Computed values

Task: estimate the DFT-r2SCAN result for N on O's site with added H near the interface of amorphous HfO2 on amorphous InGa3Zn2O8 (6.4 Å into the amorphous InGa3Zn2O8 from interface 1) (remark: one site in one model; a metastable level in HSE06; the passivant doesn't stay bonded at the defect; includes a wider rearrangement of the stack; its depth differs with its charge; the same calculation in HSE06 missed its lab check).
Answer: transition level above valence band of amorphous InGa3Zn2O8 (+2/+1) 0.23 eV

Q: What does TASK give for extra H atom at an interstitial site near the amorphous Al2O3/amorphous InGa3Zn2O8 interface (depth of 1.3 Å in amorphous InGa3Zn2O8 from interface 2, 1 O neighbor(s) in charge state +1, 1 Ga and 1 In neighbor(s) in charge state -1) (remark: one site in one model; a metastable level in HSE06; not converged with the cell's size; its depth differs with its charge; the same calculation in HSE06 missed its lab check)?
A: The transition level above valence band of amorphous InGa3Zn2O8 (0/-1) is 1.11 eV.